Calculated properties

Measurements on PtSi (Pnma) find a work function of 4.97 eV. At the optB88-vdW level, a MnP-type PtSi(001) slab (t_film = 9.0 Å) shows a WF of 5.03 eV.

At the PET-OMAD-S+D3(BJ) (machine-learned potential) level, an In₃PAsSb(010) slab (Imm2, #44) (t_film = 8.9 Å) shows an E_surf of 0.74 J/m^2.